Calculated properties

TaSi2 (P6222), N migration by the interstitial mechanism; RPBE on rescaled r²SCAN geometries (remark: not checked against measurements; a lower path may have been missed); classical (001) in-plane migration barrier (no ZPE) 0.71 eV; ZPE-corrected (001) in-plane migration barrier (ZPE from r2SCAN) 0.68 eV
a single S adatom on monolayer WS2; transition-state theory on r²SCAN+rVV10 (remark: this method missed its lab check on barriers; assumes that the spin changes freely along the path); hop frequency per pathway in the easiest direction at 25 °C 7.8e-13 s⁻¹; hop frequency per pathway in the easiest direction at 100 °C 1.1e-07 s⁻¹; hop frequency per pathway in the easiest direction at 250 °C 0.085 s⁻¹; hop frequency per pathway in the easiest direction at 400 °C 160 s⁻¹
the reaction RhCl3* + Si* → RhCl2* + SiCl* on Si-terminated MnP-type RhSi(011) (axes b < a < c) precovered with 12.6 Si per nm², 1.58 nm² cell; optB88-vdW//rev-vdW-DF2 (remark: the same calculation in rev-vdW-DF2 missed its lab check on clean surfaces' barriers; the barrier may be too high, as the path starts above the reactants' lowest state; the surface itself rearranges; the layer rearranges into a higher form than its reference, and a lower one may exist; the search may have missed a lower arrangement of the layer; the clean surface's value is doubtful; further bonds break past the saddle); TS energy shift, covered minus clean surface, gas-referenced 1.23 eV
gaseous SiH(NHMe), name: hydrido(methylamido)silicon; binary-encounter-Bethe (BEB) theory on G0W0 levels//ωB97X-D3(BJ) (remark: not checked against measurements); total cross section for ionization by electron impact at 10 eV 0.333 Å²; total cross section for ionization by electron impact at 12 eV 1.08 Å²; total cross section for ionization by electron impact at 15 eV 2.31 Å²; total cross section for ionization by electron impact at 20 eV 4.54 Å²; total cross section for ionization by electron impact at 30 eV 7.50 Å²; total cross section for ionization by electron impact at 50 eV 9.56 Å²
4H-SiC (P63mc), O on C's site next to Si on C's site, 4H polytype, charge +1, spin 1/2, on the hexagonal site of C and the quasi-cubic site of C, about Cs symmetry, nucleus: Si with 4 C at 1.85 to 1.88 Å, 2.93 Å from the atom with the most spin, mean of 2 alike; DD-PBE0 on HSE06 geometries (remark: this charge is never the stable one); Voronoi spin population of the atom 0.022 electrons
A-lanthanum sesquioxide, N–Hf defect pair (N$_{O}$–Hf$_{La}$), minimum-energy configuration at every charge state; DFT-HSE06 (remark: the supercell may bias an open shell's anisotropy; its two charges lie on unlike sites or axes; not checked against measurements); CTL (0/-1) referenced to the valence band edge, cell volume changed hydrostatically by -1.5% 4.932 eV; CTL (0/-1) referenced to the valence band edge, cell volume changed hydrostatically by +1.5% 4.921 eV; defect level E(0/-1) − E$_{v}$, (001) biaxial strain of -2% 5.057 eV; defect level E(0/-1) − E$_{v}$, (001) biaxial strain of +2% 4.687 eV; Fermi level above E$_{V}$ at which the stable charge state changes between 0 and -1, for the lowest-energy defect orientation at -1% strain under uniaxial stress along [100] 4.875 eV; Fermi level above E$_{V}$ at which the stable charge state changes between 0 and -1, for the lowest-energy defect orientation at +1% strain under uniaxial stress along [100] 4.831 eV
BF_ads → B_ads + F_ads on the (100) surface of iridium; rev-vdW-DF2 (remark: not checked against measurements); reaction energy for separately adsorbed reactants and products 1.22 eV
pristine α-quartz SiO$_{2}$(0001) reconstructed to close the surface with siloxane bridges, reaction H2 → H* + H* (dissociative adsorption), periodic cell with a 1.44 nm² cross section; HSE06-D3(BJ)//r²SCAN+rVV10 with a ωB97M-V cluster correction (remark: not checked against measurements; another bond may react more easily; may be largely strain); final-state energy referenced to the separated reactants 2.44 eV